compound & symmetry & case & method & remark & result & experimental value \\
\hline
alpha-quartz silicon(IV) oxide & - & H_i-B_Si associate, charge +1, spin 1/2, about C1 symmetry, nucleus: O with 2 Si at 1.60 to 1.64 Å, 2.63 Å from the atom with the most spin & r2SCAN on HSE06 geometries & HSE06, which gave the structure, may spread the hole too far & quadrupole coupling eQVzz/h of ¹⁷O -5.07 MHz; net spin on the atom (in its Voronoi cell) 0.054 electrons & - \\
bare a-InGaZnO4 surface & - & N atom (bonded to 3 C and In) of intact adsorbed (3-dimethylaminopropyl)dimethylindium, θ = 0.86 nm⁻² & r2SCAN+rVV10 & one small patch, and a learned potential made the glass; partly dissociated, with a bond stretched by over 18%; at best metastable, as a reacted form is lower & shortest bond length N-C 1.47 Å; longest bond length N-C 1.49 Å; bond length N-In 2.34 Å; height above the adsorbate-free surface's top heavy atom 2.5 Å & - \\
bare monoclinic HfO2(-111) & - & C atom (in C6H18HfN3; bonded to 3 H and N; one of 6 alike) of the adsorbed product of the step Hf(NMe2)4 → Hf(NMe2)3* + NMe2*, coverage 0.76 per nm² & r2SCAN on r2SCAN+rVV10 geometries & the product may have lower forms & Bader charge of C (ground state) 0.44 e; Bader charge of C (with the core hole, counting its charge) -0.74 e; adsorbate's gain of Bader electrons with the core hole (which overstates the charge transfer) 0.21; range of the initial-state C 1s shifts over the like atoms (highest less lowest) 0.55 eV & - \\
elemental ruthenium (Ru) & P6_3/mmc, #194 & (10-11) surface plane, non-reconstructed, terrace with the narrow spacing between its top two layers & r2SCAN+rVV10 on rescaled PBEsol geometries & not checked against measurements & work function 5.04 eV & Ru (hexagonal close packed, P63/mmc): work function = 4.71 eV \\